We ran PBEsol on Si: silicon with 1 C and 2 Si added, structure 942a0e and found that its energy referenced to the starting point is -0.06 eV.

We ran PBEsol on HfO2: the (−111) surface of monoclinic HfO2 with 2 F and 2 H added, and 1 O removed, structure 0ba8e0 and found that its energy referenced to the starting point is -2.00 eV.